DFT results

At the PBE+D3(BJ) level, Sb substituting for P in wurtzite AlP (space group P63mc) (1 in 18) (remark: doubtful: it includes the strain energy of another functional's geometry) shows a substitution energy E_sub of 1.55 eV.
According to LDA, the (11-20) surface of Li2Zn2PAs (space group R3m) (4.1 Å film) has a calculated minimum direct band gap of 1.733 eV.
At the PW91 level, an Al-on-Si substitution in titanium orthosilicate (space group P-6m2) (on 1 of 6 sublattice sites) (remark: doubtful: the moment doesn't fit the electron count, so bands are partly filled on this k-mesh) shows a total magnetization of the cell of 0.779 μB and a largest local spin magnetic moment μ_spin of 0.153 μB.
At the r2SCAN level, the (11-20) surface of VMoN2 (space group P-6m2) (5.6 Å film) shows a workfunction of 3.82 eV.
According to MACE-MPA-0 (machine-learned potential), boron thiophosphate (space group I-4) has a GH of 21.78 GPa, a Young's modulus (Voigt–Reuss–Hill average) of 54.15 GPa, an elastic constant C11 of 67.65 GPa, an elastic constant C12 of 6.39 GPa, an elastic constant C13 of 27.96 GPa and an elastic constant C33 of 57.70 GPa.
According to LDA, the (101) surface of Bi2O2Se (space group I4/mmm) (7.4 Å film) has a surface energy of 0.71 J/m^2.
According to r2SCAN, a neutral vacancy on the N sublattice (site 3 of 5) in AlN₅Sc₃Y (space group R3m) (30-atom supercell, referenced to the pure elements) (remark: doubtful) has an energy of formation of 3.37 eV.
According to PET-MAD-S 1.6+D3(BJ) (machine-learned potential), the As₃Ga₂In (100) surface (space group Imm2) (8.1 Å thick film) has a surface energy of 0.74 J/m^2.
According to PBE, a neutral Ge-on-Si antisite defect (site 4 of 13) in GeSi₁₃ (space group Cm) (supercell of 42 atoms) has a calculated maximum gap around the Fermi energy of 0.605 eV and a calculated ε(lowest unoccupied) − ε(highest occupied) of 0.605 eV.
According to optB86b-vdW, a (110) film of MnCo2Si (about 8 Å thick, with Rh for the outermost Co) has a net magnetic moment μ of 1.05 μB/atom.
According to LDA, BGaP₂ (space group P-4m2) has a calculated VBM–CBM gap of 0.22 eV.
At the PBEsol level, the Al₃AsSb₂ (11-20) surface (space group P3m1) (6.4 Å thick film) shows a mean NN distance of 2.559 angstrom, an extent of the slab's atomic coordinates along the surface normal of 4.947 angstrom and a shortest interatomic contact of 2.435 angstrom.
At the PBEsol level, a (010)-cut slab of CoMnP₂ (approximately 10 Å thick, indexed in the ordered unit cell, with Sb on the outermost P sites) shows a net magnetic moment μ of 0.44 μB/atom.
According to SevenNet-0 (machine-learned potential), AlGaO₆Y₂ (space group R-3) has a maximum zone-centre vibrational frequency of the computational cell of 695.8 cm-1.
At the PBE level, the ordered CdS₀.₅Se₀.₅ (11-20) surface (space group R-3m) (4.0 Å thick film) shows an ionization potential of 5.37 eV.
At the PBE level, the AlBN₂ (11-20) surface (space group P3m1) (10.0 Å thick film) shows an EA of 2.40 eV.